r2SCAN molecular dynamics predicts that one impact of a neutral 25 eV Br atom on reconstructed bare β-Si3N4(0001) (incidence along the surface normal, impact parameter 1.78 Å with respect to N at 0.8 Å depth and 0.46 Å with respect to Si at 1.9 Å depth, surface temperature 0 K, depth counted downward from the top host atom) (remark: one trajectory, not a mean) has a slab kinetic energy at 54.4 fs of 8.94 eV, a slab kinetic energy at 95.7 fs of 5.04 eV, a slab kinetic energy at 193.9 fs of 4.72 eV, a slab kinetic energy at 309.4 fs of 4.37 eV, a slab kinetic energy at 443.6 fs of 2.43 eV and a slab kinetic energy at 575.5 fs of 1.26 eV.
B3LYP-D4/C-PCM gives the second intermediate in the aqueous cleavage of the Si-N bond of Si(NHSiH3)F2-NHSiH3 (a cluster model of silicon nitride) by HO2⁻ (keeping its O-O bond) (3 further explicit waters, etchant at 1 mol/L, associative path; at this point: adduct) a Si–N distance to the leaving group of 1.951 angstrom, a silicon–oxygen distance in the new bond of 1.692 angstrom and an angle subtended at the central atom by the added group and the leaving group of 91 degrees.
r2SCAN ΔSCF gives the H-Nb pair (H_i–Nb_Mo) in 2H-MoS2 (#194) (2H polytype, at the measured lattice, charge 0, atom: S with 2 Mo at 2.41 Å and 1 Nb at 2.43 Å, 2.4 Å from the defect) (remark: such values missed their lab check, which had only other elements) a S 2p core-electron binding energy shift (ΔCEBE) relative to the pristine lattice of -0.29 eV, a S 2p initial-state CLS vs. defect-free bulk of -0.33 eV and a final-state contribution to the S 2p core-level shift relative to the perfect crystal of 0.04 eV.
PBEsol on r2SCAN geometries predicts that substitutional Sn on the Ru site in amorphous Ru72B28 (averaged over sites) (remark: the same calculation in r2SCAN missed its lab check; a learned potential made the glass; some hops differ from the host atom's; only 1 site gave a value; sites were chosen for an easy hop of the host's atom) has a ΔQ relative to Ru self-diffusion (ΔE_m − E_b, vacancy mechanism, E_b > 0 for attraction) of -1.54 eV.